Calculated properties

Calculations on Y3Al [P63/mmc] with DFT-PBEsol yield a resistivity at 300 K of 106.3 μΩ cm. With DFT-PBEsol, we obtain for Zr2TlC MAX phase a resistivity at 300 K of 14.0 μΩ cm.